crystal & symmetry & theory & DOS near E_F (about ±0.2 eV) [states/eV per atom] & mean carrier speed at the Fermi energy [10⁵ m/s] \\
\hline
ScTiN₂ & R3̄m & vdW-DF-cx & 0.326 & 5.761 \\